| Crystal | Space group | Case | Theory | 50% thermal conductivity accumulation frequency at 100 nm grain size [1/cm] | 90% thermal conductivity accumulation frequency at 100 nm grain size [1/cm] |
|---|---|---|---|---|---|
| platinum vanadium sulfide Pt₂VS₆ | P-1, #2 | at 300 K | r2SCAN+rVV10 | 42 | 107 |
| zinc indium gallium telluride ZnInGaTe₄ | I-4, #82 | at 300 K | r2SCAN+rVV10 | 38 | 69 |
| strontium calcium sulfide SrCa₅S₆ | C2/m, #12 | at 600 K | r2SCAN | 93 | 191 |
| double perovskite La₂NiO₆Pt | - | at 300 K | r2SCAN+U | 63 | 163 |
| scheelite-type EuMoO₄ | - | at 300 K | r2SCAN | 66 | 266 |
| nickel palladium silicide Ni₇PdSi₈ | P-1, #2 | at 300 K | r2SCAN | 77 | 140 |
| platinum tin selenide PtSnSe | P2₁3, #198 | at 300 K | r2SCAN | 56 | 106 |
| CaAl2SiO6 | Cc | at 300 K | r2SCAN | 112 | 324 |
| lanthanum scandium chromium sulfide La₂ScCrS₆ | P2₁/c, #14 | at 600 K | r2SCAN | 53 | 224 |
| orthorhombic K₃S₄Sb | - | at 300 K | r2SCAN+rVV10 | 50 | 143 |
| calcium lanthanum telluride CaLa₂Te₄ | I-42d, #122 | at 300 K | r2SCAN+rVV10 | 43 | 110 |
| scandium vanadium cobalt antimonide ScVCo₂Sb₂ | Pmn2₁, #31 | at 600 K | r2SCAN | 81 | 155 |
| ordered Mg₀.₅Zn₀.₅S | Cm, #8 | at 300 K | r2SCAN | 73 | 150 |
| magnesium tin telluride MgSn₅Te₆ | C2/m, #12 | at 300 K | r2SCAN+rVV10 | 38 | 85 |
| VCoGe | F-43m | at 600 K | r2SCAN | 136 | 258 |
| lanthanum yttrium silver sulfide La₂YAgS₅ | Cmc2₁, #36 | at 300 K | r2SCAN | 75 | 144 |
| BaIn₂O₁₀Si₃ | P2₁/m, #11 | at 300 K | r2SCAN | 66 | 235 |
| barium lutetium iron oxide Ba₂LuFeO₆ | Fm-3m, #225 | at 600 K | r2SCAN+U | 77 | 229 |
| silver manganese gallium selenide Ag₂MnGaSe₄ | I-4, #82 | at 300 K | r2SCAN+rVV10 | 29 | 91 |
| lithium manganese arsenide LiMnAs | P4/nmm, #129 | at 300 K | r2SCAN | 85 | 227 |
| Ca₂ClO₄V | Pbcm, #57 | at 600 K | r2SCAN | 79 | 423 |
| B₄CuO₁₀Sc₂ | P2₁/c, #14 | at 300 K | r2SCAN | 120 | 441 |
| chromium fluoride CrF₃ | R-3c, #167 | at 600 K | r2SCAN+U | 111 | 371 |
| zinc rhodium selenide ZnRh₂Se₄ | Fd-3m, #227 | at 300 K | r2SCAN | 63 | 154 |
| GeIn₄S₃ | I4/mmm, #139 | at 300 K | r2SCAN | 64 | 142 |
| strontium calcium sulfide Sr₅CaS₆ | C2/m, #12 | at 600 K | r2SCAN+rVV10 | 70 | 141 |
| CrLaO₆Te | P-31c, #163 | at 300 K | r2SCAN+U | 84 | 319 |
| copper manganese indium sulfide Cu₂MnInS₄ | I-42m, #121 | at 300 K | r2SCAN | 52 | 106 |
| barium samarium oxide BaSm₂O₄ | Pnma, #62 | at 300 K | r2SCAN | 71 | 145 |
| Be₃Ge₃Mn₄O₁₂S | P-43n, #218 | at 300 K | r2SCAN+U | 69 | 157 |
| Ga₂S₂Te | I4₁md, #109 | at 600 K | r2SCAN+rVV10 | 37 | 150 |
| 3R-CuFeO₂ | - | at 300 K | r2SCAN+U | 123 | 262 |